crystal & space group & method & formation energy from the elements [eV per atom] & lab value \\
\hline
Mg3VO4 & P2/c & r²SCAN+U & -2.81 & - \\
Tl₂Hg₂Ba & P4₂/mnm & r²SCAN+rVV10 & -0.41 & - \\
NiGd₆Te₂ & P6̄2m & r2SCAN & -0.79 & - \\
Cd2SiO4 & R-3 & HSE06 & -1.89 & - \\
InMg₂SbO₆ & R3 & HSE06 & -2.06 & - \\
PNF2 & Cmc21 & rev-vdW-DF2 & -1.78 & - \\
AlGaZnO₄ & Imma & r2SCAN & -2.45 & - \\
TaZrN & P4/nmm & r2SCAN & -1.27 & - \\
WLaN₃ & R3c & r²SCAN+rVV10 & -1.29 & - \\
Heusler SnCo₂Sc & - & r2SCAN & -0.36 & - \\
Zr₂YN₃ & I4/mmm & PBEsol & -1.89 & - \\
W₂Si & I4/mcm & r2SCAN & -0.14 & - \\
Zn₃CdS₄ & P4̄3m & HSE06 & -0.91 & - \\
ZrGeO4 & I41/a & r²SCAN+rVV10 & -2.87 & - \\
Y2O2(O2) & C2/m & PBE0 & -3.09 & - \\
Nb8InC4 & C2/m & r2SCAN & -0.53 & - \\
Pd₃Mo & R3̄m & r2SCAN & -0.03 & - \\
ZnSr₂S₃ & Pnma & r2SCAN & -1.93 & - \\
Ba₃Ti₃O₁₂B₂ & P6̄2m & r2SCAN & -3.21 & - \\
Zn₂Pd₅P & Pbam & r2SCAN & -0.53 & - \\
zinc-blende MgSe & - & r2SCAN & -1.47 & MgSe (rocksalt, Fm-3m): formation enthalpy = -272.3 kJ/mol (298 K) \\
MnCeTeO₆ & P3̄1c & r²SCAN+U & -2.26 & - \\
CdHg₂Te₂Se & Cmc2₁ & HSE06+D3 & -0.32 & - \\
Ga₂Co₄FeV & I4₁/amd & r2SCAN & -0.28 & - \\
CsSH & I4/m & r²SCAN+rVV10 & -0.97 & CsSH (Pm-3m): formation enthalpy = -263 kJ/mol, or -0.909 eV/atom (298 K) \\
Ta5Mn3 & P4/mmm & revTPSS & -0.22 & - \\
BaKSb & P6̄2m & r²SCAN+rVV10 & -0.97 & - \\
CuBC₄N₄ & P4̄3m & r2SCAN & 0.21 & - \\
Sn₂InCu₂ & P4/nmm & r2SCAN & 0.19 & - \\
TiSnO4 & Cmm2 & r2SCAN & -2.57 & - \\
Hg3GeO4 & P1 & r²SCANh & -0.86 & - \\
IrLaAs & I4₁md & r2SCAN & -1.18 & - \\